Calculated properties

Formula; Symmetry; Method; Result; measured
SrSnO3 (strontium tin oxide); R-3c, no. 167; r2SCAN; "density 6.37 g/cm³; energy above competing phases -35 meV/atom; cohesive energy 5.19 eV/atom"; SrSnO3 (orthorhombic, Pnma): density 6.56 g/cm³ (powder, X-ray density)
SnIrSc; Pnma, no. 62; r2SCAN; "density 10.11 g/cm³; energy above competing phases 76 meV/atom; cohesive energy 5.59 eV/atom; states at Fermi level 0.17 per eV per atom"; -
NaCl-type lanthanum monosulphide; -; r2SCAN; "density 5.56 g/cm³; energy above competing phases -132 meV/atom; cohesive energy 5.88 eV/atom; states at Fermi level 0.59 per eV per atom"; density 5.75 g/cm³ (293 K), cohesive energy 281.16 kcal/mol
RhYGeH; P-6m2, no. 187; r2SCAN; "density 7.36 g/cm³; cohesive energy 4.77 eV/atom; states at Fermi level 0.453 per eV per atom"; -
RhLaGe; P213, no. 198; r2SCAN; "density 7.66 g/cm³; energy above competing phases 24 meV/atom; cohesive energy 5.38 eV/atom; states at Fermi level 0.29 per eV per atom"; -
ThNiF6; R-3, no. 148; r2SCAN+U; "density 7.62 g/cm³; energy above competing phases 115 meV/atom"; -
BiBeHBO4(OH); Cc; r2SCAN+rVV10; "density 5.56 g/cm³; energy above competing phases 36 meV/atom; cohesive energy 5.08 eV/atom"; -
α-zirconium chloronitride; Pmmn, no. 59; r2SCAN+rVV10; "density 3.96 g/cm³; energy above competing phases 59 meV/atom; cohesive energy 6.16 eV/atom"; -